First-principles data

formula, space group, theory, remark, hole effective mass (harmonic mean over directions) [m_e]
Cu2InGaS4, "I-42m, no. 121", PBEsol+D3(BJ), -, 0.213
CuAgCdSiS2Te2, "C2, no. 5", DFT-PBEsol, doubtful: the gap is so narrow that the bands may be inverted, 0.478
Rb6ICl5, P-62m, DFT-PBEsol, doubtful, 2.793
Mg4Zn2Te3S3, "P1, no. 1", r2SCAN+D3(BJ)-ATM, -, 0.611